Calculated properties

We ran HSE06 on Ge substituting for Bi in Bi2O3 (space group Pbcn) (12.5% Ge) and found that its calculated largest gap near E_F is 2.786 eV and its calculated ε(lowest unoccupied) − ε(highest occupied) is 0.000 eV. Measurements on undoped Bi2O3 (α, monoclinic, P21/c) find a band gap of 2.8 eV.
When sulfur on the fluorine site in cubic rubidium hexafluorotitanate (1 in 24) is calculated with mBEEF, the calculated ε(lowest unoccupied) − ε(highest occupied) is 1.486 eV.
When a neutral missing barium atom in BaLa2Te4 (space group Cmcm) (28-atom cell) is calculated with BEEF-vdW, the calculated largest gap near E_F is 0.943 eV and the calculated ε(lowest unoccupied) − ε(highest occupied) is 0.943 eV.
When Ca2MgZnN (space group P4/mmm) is calculated with HSE12s, the mean density of states in a window of roughly ±0.4 eV centred on E_F is 0.479 states/eV per atom, the Voigt–Reuss–Hill shear modulus is 36.97 GPa, the Hill Young's modulus E_H is 90.77 GPa, the highest zone-center phonon frequency of the computed cell is 494.1 1/cm, the Poisson's ratio (Hill) is 0.228 and the longitudinal sound velocity v_l (polycrystalline) is 5.965 km s⁻¹.
When the (010) face of Rh4NiZn (space group C2/m) (11.8 Å film) is calculated with LDA (remark: doubtful: it includes the strain energy of another functional's geometry), the E_surf is 3.05 J/m².
When FeNb2Te6 (space group C2/m) is calculated with rVV10, the mean nearest-neighbour (NN) distance of tellurium for a coordination number of 3 is 2.829 angstrom.
We ran vdW-DF-cx on an ultrathin sheet of SiSe (silicon monoselenide) (space group Cmc21) (3 layers) and found that its conduction band minimum below the vacuum level is 4.07 eV.
We ran LDA on Co2HfSiGe (space group Cmcm) and found that its calculated bandgap energy is 0.00 eV.
We ran PBEsol+DMFT on a neutral Ti vacancy (site 2 of 2) in Ti4Ta3NbC8 (space group P-1) (32-atom cell) and found that its largest long-lived d-shell local moment in the paramagnetic state is 0.058 Bohr magnetons and its instantaneous d-shell moment (maximum over sites) is 1.641 Bohr magnetons.
When the (0001) face of trigonal Na3InCl6 (18.5 Å film) is calculated with HSE06, the average nearest-neighbor distance is 2.608 angstrom, the film thickness t from the outermost nuclear positions is 15.69 angstrom and the minimum interatomic distance is 2.463 angstrom.
When Zn4CuNiSe8 (space group F-43m) is calculated with r²SCAN, the average volume per atom is 20.4 Å³ per atom.
We ran HSE06 on cadmium on the aluminum site in gamma-titanium aluminide (space group P4/mmm) (1 in 16) (remark: doubtful) and found that its ΔE_sub is 1.09 eV.
We ran r²SCAN on the (100) surface of La2Rh2Au (space group P4/mbm) (7.4 Å film) and found that its mean density of states in a window of roughly ±0.2 eV centred on E_F is 0.631 states/eV per atom.
We ran BLYP on the (11-20) face of SrZrPI (space group R3m) (8.1 Å film) (remark: doubtful: it includes the strain energy of another functional's geometry) and found that its E_surf is 0.33 J/m².
When Rh5Sn (space group Cmmm) is calculated with HSE06, the mean density of states in a window of roughly ±0.4 eV centred on E_F is 0.755 states/eV per atom.
We ran HSE06 on the (100) face of Ta4Nb5 (space group I4/mmm) (19.7 Å film) and found that its work function Φ is 3.53 eV.
We ran r²SCAN on the (010) face of Na2Cu2ZrS4 (space group C2/m) (3.7 Å film) and found that its calculated bandgap energy is 2.34 eV.
We ran r²SCAN on YSc4Ir5 (space group P4/mmm) and found that its a-axis length is 3.176 angstrom and its c-axis length is 17.04 angstrom.
We ran HSE06 on PbIn2O4 (space group Fd-3m) and found that its average volume per atom is 15.2 Å³ per atom.
We ran PBEsol on chlorine on the selenium site (next to 3 Cd and 1 Hg) in ordered Cd0.75Hg0.25Se0.5Te0.5 (space group Pm) (1 in 8) and found that its calculated ε(lowest unoccupied) − ε(highest occupied) is 0.000 eV.
We ran PBEsol on the (001) face of La2WN4 (space group Fddd) (13.1 Å film) and found that its conduction band minimum below the vacuum level is 3.82 eV.
We ran LDA on a neutral missing indium atom in Ni6In2N (space group Fm-3m) (36-atom cell, from the pure elements) (remark: doubtful: it includes the strain energy of another functional's geometry) and found that its defect formation energy is 2.57 eV.
When Si substituting for As in Sr5BiAs2 (space group Fmmm) (1 in 8) is calculated with r²SCAN, the a-axis length is 12.15 angstrom, the unit-cell edge length b is 12.21 angstrom, the c-axis length is 14.88 angstrom, the mean distance between the dopant and its 8 nearest neighbours is 3.211 angstrom and the lattice volume change on a per-atom basis is 0.256 %.
We ran rev-vdW-DF2 on BaCa2Sn (space group Cmcm) (remark: doubtful: it includes the strain energy of another functional's geometry) and found that its enthalpy of formation is -0.49 eV/atom.
When lutetium on the cadmium site in rock salt cadmium oxide (6.25% Lu) is calculated with r2SCAN+rVV10, the mean density of states in a window of roughly ±0.4 eV centred on E_F is 0.038 states/eV per atom.
When a (0001) film of Hf2Se (about 12 Å thick, with Zr for the outermost Hf) is calculated with MS1, the work function Φ is 4.08 eV.
When ordered Cs0.25Rb0.75Se3 (space group P1) is calculated with PET-OMat-S (machine-learned potential), the Voigt–Reuss–Hill shear modulus is 3.93 GPa, the Hill Young's modulus E_H is 10.09 GPa, the highest zone-center phonon frequency of the computed cell is 251.9 1/cm, the mixing energy relative to CsSe3 and RbSe3 in the P-1 structure is 2.264 meV per atom, the Poisson's ratio (Hill) is 0.284 and the longitudinal sound velocity v_l (polycrystalline) is 1.850 km s⁻¹.
We ran HLE17 on the (110) surface of K4AgCl5 (space group I4) (13.5 Å film) and found that its conduction band minimum below the vacuum level is 1.60 eV.
We ran r²SCAN on Ru2Ni3AlSi4 (space group Cmmm) and found that its average volume per atom is 11.7 Å³ per atom.
When magnesium on the indium site in ordered In0.5Ga0.25Al0.25Sb (space group Amm2) (1 in 8) is calculated with r²SCAN, the a-axis length is 4.475 angstrom, the unit-cell edge length b is 8.965 angstrom, the c-axis length is 12.75 angstrom, the mean distance between the dopant and its 4 nearest neighbours is 2.773 angstrom and the lattice volume change on a per-atom basis is -0.334 %.
When the (100) surface of VAu3 (space group P4/nmm) (6.2 Å film) is calculated with LDA, the mean density of states in a window of roughly ±0.2 eV centred on E_F is 0.661 states/eV per atom.
We ran HSE12 on the (11-20) face of Ti4SnBiN2 (space group P-6m2) (8.0 Å film) and found that its mean density of states in a window of roughly ±0.2 eV centred on E_F is 0.333 states/eV per atom.